Simulation summary

hydroxylated monoclinic HfO2(-111), with 2.3 terminal OH and 2.3 bridging OH per nm², N atom (in C4H13HfN2; bonded to 2 C and Hf, and to Hf of the surface) of the adsorbed product of the step O-Hf(NMe2)3* → O-HfH(NMe2)2* + MeN=CH2 (earlier: Hf(NMe2)4 binds at O-H and loses NMe2 as HNMe2), coverage 0.76 per nm²
functional: r2SCAN ΔSCF on r2SCAN+rVV10 geometries
remark: not checked against measurements; the product may have lower forms
core-level shift (CLS) of N 1s referenced to the N atom with 2 C and one Hf as nearest neighbors in an isolated Hf(NMe2)4 molecule: 0.15 eV
initial-state contribution to the N 1s core-level shift relative to N bonded to 2 C and Hf in gas-phase Hf(NMe2)4: 1.20 eV
final-state (FS) term of the N 1s CLS vs. N coordinated by 2 C and Hf in a free TDMAH molecule: -1.05 eV

monoclinic gallium oxide, missing Ga atom, Ga site with O coordination number 4 and average bond distance 1.84 Å, supercell moment 3 μB for charge +2, 2 μB for charge +1
functional: DFT-HSE06
remark: the same atoms are lower as another defect; the spin is unsure; such energies were too low in their lab check
classical (Franck-Condon) emission energy for radiative electron capture at charge +2: 2.33 eV

Ag [Fm-3m], free-standing 1.51 nm diameter [110] nanowire, 30 atoms per repeat, 300 K, current along the wire
functional: PBEsol on rescaled r2SCAN geometries
remark: not checked against measurements
Sharvin conductance at a Fermi-level offset of -0.2 eV: 20.8 G₀
Sharvin conductance at a Fermi-level offset of -0.1 eV: 21.7 G₀
Sharvin conductance at a Fermi-level offset of +0.1 eV: 20.3 G₀
Sharvin conductance at a Fermi-level offset of +0.2 eV: 19.2 G₀

gas-phase dissociative electron attachment e⁻ + GaMe2(CH2tBu) → GaMe2⁻ + CH2tBu
functional: ωB97M-V//ωB97X-D3(BJ)
remark: not checked against measurements
thermochemical threshold at 0 K: 2.15 eV

hafnon (hafnium silicate), missing Si atom, charge +1, spin 3/2, about Cs symmetry, nucleus: Si with 5 O at 1.65 to 1.78 Å, part of the defect, 3.28 Å from the atom with the most spin
functional: r2SCAN on HSE06 geometries
remark: this charge is never the stable one; a lower, rearranged state exists; the state is in doubt; the ground state is unsure; the isotropic part lacks core polarization
isotropic part of the ²⁹Si hyperfine tensor: 8.79 MHz
²⁹Si anisotropic hyperfine parameter b (with A∥ = a + 2b): -0.18 MHz

the gas-phase reaction AlH2(dmap) → AlH(CH3N(CH3)CH2CH(CH2)O) + H2, dmap: 1-dimethylamino-2-propoxide
functional: transition-state theory on ωB97M-V//PBE0-D3(BJ) with Lindemann falloff
remark: this method missed its lab check on main-group rates
log10 k (s⁻¹) at 300 °C in 100 Pa N2: -11.4

a free-standing (100) film of 6 cation layers cut from antipolar orthorhombic (Pbca) ZrO2, indexed on a 10.1 × 5.3 × 5.1 Å cell, at -3% biaxial strain, bare
functional: r2SCAN+rVV10
remark: not checked against measurements; the k-mesh can miss a band edge
χ (bulk CBM, two-surface average): 3.58 eV

amorphous In-Ga-Zn oxide (In:Ga:Zn = 10:1:1), In atom (bonded to 6 O at 2.08 to 2.46 Å), defect-free, quenched sample 3
functional: r2SCAN with semicore states
remark: such values missed their lab check, which had only other elements; a learned potential made the glass
¹¹⁵In NQCC (C_Q): -304 MHz